The band of the Si-O stretch of OH bonded to Si (mixed with the motion of the slab's own bonds; the higher in wavenumber of 2 such; one mode per cell) at the reacting site before the step O-Hf(C5H5)(NMe2)2* → O-HfH(C5H5)(NMe2)* + MeN=CH2 (earlier: HfCp(NMe2)3 binds at O-H and loses NMe2 as HNMe2) on hydroxylated α-cristobalite SiO2(101) (single silanols, 4.9 OH/nm²) (1.6 nm² cell) was studied in PBEsol, where its mean length of the bonds involved in the stretch equals 1.612 Å.
Within rev-vdW-DF2, the band of the As-H stretch of AsH2 bonded to Si (the lower in wavenumber of 2 such; one mode per cell) at the reacting site after the step AsH3(g) → AsH2* + H* (at neighbouring atoms of two dimers in one row (bare Si and bare Ge)) on clean, 2×1-reconstructed (001) face of silicon (2.4 nm² cell) (remark: the product may have lower forms) is found to have a mean length of the bonds involved in the stretch of 1.543 Å.